{"formula": "HgSiO3", "sg": "I-4", "xc": "r2SCAN0", "electronic permittivity": 2.33, "lowest optical vibration at Γ [cm⁻¹]": 19, "highest vibration at Γ, with the longitudinal shift [cm⁻¹]": 1108}
{"formula": "Mn2Sb2S5", "sg": "C2/m", "xc": "PBEsol+U, on the structure from r2SCAN+rVV10", "electronic permittivity": 15.78}
{"formula": "CaTi2O5", "sg": "Cmcm", "xc": "r2SCAN meta-GGA", "electronic permittivity": 5.13, "lowest optical vibration at Γ [cm⁻¹]": 109, "highest vibration at Γ, with the longitudinal shift [cm⁻¹]": 815, "mean frequency of the polar vibrations [cm⁻¹]": 192, "least principal static permittivity": 25.2}
{"formula": "Sm4Si2O7Se3", "sg": "I41/amd", "xc": "r2SCANh", "electronic permittivity": 5.04, "lowest optical vibration at Γ [cm⁻¹]": 27, "highest vibration at Γ, with the longitudinal shift [cm⁻¹]": 1034}